Calculated properties

SiHMe3 adsorbed on hydroxylated wurtzite ZnO(0001), with 5.6 bridging OH per nm² (coverage 0.92 per nm², reacted: split into SiC3H9 (on O) and H (on Zn), 1 Si-H bond opened) was studied in rev-vdW-DF2//r2SCAN+rVV10 (remark: not checked against measurements; the slab has an unscreened polarization field; other products may be lower), where its reactive chemisorption energy, gas-phase reference (negative = exothermic) equals -1.49 eV. the reaction Si2Cl6* → 2 SiCl3* on Si-terminated NbSi2(10-12) precovered with 5.2 Br per nm² (in-plane cell area 1.53 nm²) was studied in harmonic transition-state theory on optB88-vdW//rev-vdW-DF2 (remark: the same calculation in rev-vdW-DF2 missed its lab check on clean surfaces' barriers; the surface itself rearranges; the barrier may be too low, as DFT didn't follow the whole path; may be too fast, as any rise to the separated fragments isn't counted), where its log10(k_1/s⁻¹), forward step, T = 200 °C equals -3.8, its log10(k_1/s⁻¹), forward step, T = 300 °C equals -1.0 and its log10(k_1/s⁻¹), forward step, T = 400 °C equals 1.1. Within r2SCAN, a Ga atom (bonded to 5 O at 1.89 to 2.06 Å) in amorphous Ga2O3 (defect-free, quenched sample 7) (remark: such values missed their lab check; a learned potential made the glass) is found to have a NQCC C_Q for Ga-71 of 16.3 MHz and an asymmetry parameter η of the electric field gradient tensor of 0.26. The complex formed by a C substitutional on O and a Ge substitutional on Al in alpha-Al2O3 (charge 0, spin 1/2, about C1 symmetry, nucleus: Al with 5 O at 1.86 to 2.05 Å and 1 C at 2.03 Å, 2.03 Å from the atom with the most spin) was studied in HSE06 (remark: the isotropic part lacks core polarization), where its isotropic component of the aluminum-27 hyperfine interaction equals 70.1 MHz and its ²⁷Al anisotropic hyperfine constant b (A∥ = a + 2b) equals 8.03 MHz. An In atom (bonded to 5 O; 2.67 Å from the defect) at interstitial H (charge +1; as a hydroxyl; nearest metals Zn at 2.5 Å, Zn at 2.5 Å, In at 2.6 Å, In at 2.7 Å and In at 2.8 Å) in amorphous 1:3:2 indium-gallium-zinc oxide was studied in HSE06 on r2SCAN geometries (remark: such values missed their lab check, which had only other elements; a learned potential made the glass), where its nuclear quadrupole interaction constant C_Q(¹¹⁵In) equals -250 MHz. Within ωB97M(2) with measured sublimation enthalpies, the reaction MoO2(acac)2(g) + 1/3 H2O(g) → Mo(s) + 19/3 CO(g) + 11/3 CH4(g) (acac: acetylacetonate) (remark: the same calculation in ωB97M-V missed its lab check) is found to have a ΔH(298 K) of reaction of 3.72 eV. Y on Hf's site next to Y on Hf's site in monoclinic HfO2 (P21/c) (charge -1, spin 1/2, about C1 symmetry, nucleus: Y with 7 O at 2.17 to 2.34 Å, part of the defect, 2.33 Å from the atom with the most spin) was studied in DD-PBE0 on HSE06 geometries (remark: a lower, rearranged state exists; the isotropic part lacks core polarization), where its isotropic HFCC of ⁸⁹Y equals 4.11 MHz and its ⁸⁹Y dipolar hyperfine coupling constant T (A∥ = A_iso + 2T) equals 0.13 MHz. one Se atom on free-standing monolayer 1H-MoS2 with a double S vacancy spanning both faces at minimum separation was studied in transition-state theory on RPBE-D3(0) on r2SCAN+rVV10 geometries (remark: not checked against measurements; bonds of the sheet break open; only between two bound sites, not for getting free; assumes that the spin changes freely; rough, by a factor of ten or more; no tunnelling), where its log₁₀ of the rate in s⁻¹ of crossing the membrane's permeation barrier from the landing site (T = 25 °C) equals -50.3 and its log₁₀ of the rate in s⁻¹ of crossing the membrane's permeation barrier from the landing site (T = 400 °C) equals -15.3. Within PBEsol, the band of the rock of CH3 bonded to Si (mixed with the antisymmetric Si-C stretch of CH3 bonded to Si; the 3rd highest in wavenumber of 3 such; 2 modes per cell) at the reacting site after the step Si-H* + SiMe3Cl → Si-SiMe3* + HCl on Si(100)-(2×1), with one H on each dimer atom (1.2 nm² cell) (remark: not checked against measurements; the product may have lower forms; rough, from few k-points) is found to have a per-cell infrared absorption intensity summed over x and y in the surface plane of 9.7 km/mol. Within PBEsol on HSE06 geometries, the complex formed by a Sc substitutional on Zr and a Sc substitutional on Zr in baddeleyite (ZrO2) (defect charge -1, electron spin 1/2, point symmetry ~C1) (remark: this charge is never the stable one) is found to have a total oxygen spin population of 1.05 electrons, a total scandium spin population of -0.02 electrons and a total zirconium spin population of -0.03 electrons. interstitial H near the interface of pseudomorphic Al0.5Ga0.5N on GaN(0001) (0.1 Å into the Al0.5Ga0.5N from interface 2, the N face, (000-1), of GaN against Al0.5Ga0.5N, bonded to 1 Ga + 1 N at charge +1, bonded to 2 Al + 1 Ga at charge -1) was studied in TASK (remark: one site in one model; the same calculation in HSE06 missed its lab check), where its E_t − E_v (+1/-1), GaN equals 2.24 eV. The reaction Ga(CH3)3(g) → Ga(CH3)2* + CH3* (dissociative adsorption; Ga(CH3)2 goes to the Sb atom and CH3 to the In atom) at two bonded surface atoms (bare In and bare Sb) on clean InSb(110) surface (A = 1.80 nm² per surface cell) was studied in transition-state theory on rev-vdW-DF2//r2SCAN+rVV10 (remark: r2SCAN+rVV10 missed its lab check on barriers), where its log10 of the reaction rate per free site in s⁻¹ from the gas at 1 Torr and 300 °C equals 0.8, its log10 of the reaction rate per free site in s⁻¹ from the gas at 1 Torr and 400 °C equals 0.6, its log10 of the reaction rate per free site in s⁻¹ from the gas at 1 Torr and 500 °C equals 0.5, its log10 k_ads→TS (k in s⁻¹) at 300 °C equals 9.4, its log10 k_ads→TS (k in s⁻¹) at 400 °C equals 9.8 and its log10 k_ads→TS (k in s⁻¹) at 500 °C equals 10.1. Within HSE06 on r2SCAN geometries, an O atom (bonded to 1 Ga and 3 Zn; 3.86 Å from the defect) at interstitial H (charge -1; as a hydroxyl; nearest metals Zn at 2.5 Å, In at 2.5 Å, Zn at 2.5 Å, Zn at 2.6 Å and In at 2.7 Å) in amorphous 2:1:3 indium-gallium-zinc oxide (remark: such values missed their lab check; a learned potential made the glass; it may ionize in a larger cell; metals trap two of the electrons, and in HSE06 such forms are almost never as stable as charge +1) is found to have a nuclear quadrupole coupling constant C_Q of ¹⁷O of 0.99 MHz. anatase TiO2 co-doped with 1 Lu on Ti and 1 F on O sites per 16 formula units (most favorable arrangement found, cell and ions relaxed, space group Pm, axes referred to ideal anatase, a ≤ b) was studied in r2SCAN+rVV10 (remark: not checked against measurements), where its a equals 3.783 angstrom, its lattice constant b equals 3.797 angstrom, its c lattice parameter equals 9.693 angstrom and its V/Z equals 34.80 Å³. A Ti atom (bonded to 4 Br, and to O of the surface) of intact adsorbed TiBr4 on SiO2(101) (α-cristobalite, OSiMe3: 2.4 nm⁻², OH: 2.4 nm⁻²) (surface coverage 0.61 nm⁻²) was studied in HSE06 ΔSCF on r2SCAN+rVV10 geometries (remark: its lab check passed, but had no case like this; one of several forms of this termination; its calibration, in a metal, may not carry over; less sure, as electrons probably drifted into a level that the hole pulls down; less sure for a transition metal in a compound), where its Ti 2p3/2 binding energy (referenced to the vacuum level of the adsorbate-free surface, calibrated to one measured line) equals 462.67 eV. Within one-shot HSE06 on r2SCAN+rVV10 orbitals and geometries, a freestanding (011)-oriented antipolar Pbca Hf0.5Zr0.5O2 thin film with a thickness of 8 cation layers (hkl relative to a 10.0 Å × 5.2 Å × 5.1 Å cell, alternating Hf and Zr cation planes, each surface covered with 3 H2O per 73 Å² cell) (remark: not checked against measurements; sensitive to the arrangement of H; the k-mesh can miss a band edge) is found to have an IE (higher-E_vac face) of 7.56 eV, an ionization energy of the surface with the lower vacuum level of 7.44 eV, a higher-vacuum-level-side electron affinity of 1.90 eV, an EA (lower-vacuum-level face) of 1.79 eV and a calculated bandgap (counting any surface states) of 5.66 eV. An In atom (bonded to 6 O; 2.93 Å from the defect) at interstitial H (charge -1; as a hydroxyl; nearest metals Ga at 2.5 Å, In at 2.5 Å, In at 2.9 Å, In at 2.9 Å and Ga at 2.9 Å) in amorphous indium-gallium oxide (2:1 In:Ga) was studied in r2SCAN (remark: not checked against measurements; a learned potential made the glass; metals trap two of the electrons, and in HSE06 such forms are almost never as stable as charge +1; includes a lasting rearrangement of the glass; without the cell's charged background, about 0.2 eV higher per unit of positive charge; with the core hole its sign may differ), where its In 1s binding energy shift without final-state effects, relative to the In average in the defect-free film equals 0.06 eV and its In 1s binding energy shift without final-state effects, relative to the same atom in the absence of the defect equals 0.29 eV. Within DD-RSH-CAM, a Nb substitutional on Sb in BiSbTe3 (P2/m) (ordered alloy) is found to have a nearest-neighbour Nb–Te distance, charge state -1 of 2.87 angstrom and a magnitude of the Nb displacement from its lattice site for defect charge -1 of 0.14 angstrom. HI* → H* + I* on PF3-precovered Ru(0001) (2.9 PF3/nm²) (in-plane cell area 1.02 nm²) was studied in RPBE//rev-vdW-DF2 (remark: not checked against measurements), where its Δ_rE for separately adsorbed species equals -2.10 eV. a single Bi adatom on bare GaN(10-10) was studied in r2SCAN+rVV10, where its nearest-neighbor N distance at the saddle point of the minimum-barrier hop equals 2.54 angstrom, its height h at the TS of the most favorable hop, above the top atom of the clean surface equals 1.94 angstrom, its q_Bader(TS), lowest-barrier hop equals 0.39 e and its magnitude of the adatom's Hirshfeld spin moment at the transition state of the lowest-barrier hop equals 0.30 μB. wurtzite-structure ZnO containing 4.17 at.% sodium and 4.17 at.% indium relative to total cations (zero stress, one Zn44Na2In2O48 SQS supercell, best unconstrained minimum-energy path found for switching 48 f.u.) was studied in LDA (remark: not checked against measurements), where its ferroelectric switching barrier equals 58.6 meV per formula unit. monoclinic Hf0.5Zr0.5O2, space group P21/c, with Al on 3.12% and P on 3.12% of cation sites (fully relaxed, single Hf15Zr15AlPO64 SQS) was studied in HSE06 (remark: not checked against measurements), where its calculated bandgap (counting any defect levels) equals 5.46 eV. Within ωB97M-V//ωB97X-D3(BJ), electron-impact ion-pair formation from gas-phase WCl5(NiPr2) giving WCl4(NiPr2)⁺ and Cl⁻ (remark: not checked against measurements) is found to have a 0 K thermochemical threshold energy of 5.76 eV. The complex formed by a Ga substitutional on Al and a Ge substitutional on Al in 2H-AlN (charge 0, spin 1/2, about Cs symmetry, nucleus: Ga with 4 N at 1.93 to 1.98 Å, part of the defect, 3.21 Å from the atom with the most spin) was studied in DD-PBE0 on HSE06 geometries (remark: this charge is never the stable one), where its C_Q(⁶⁹Ga) equals 10.0 MHz and its ∫(ρ↑ − ρ↓) dV over the atom's Voronoi cell equals 0.001 electrons.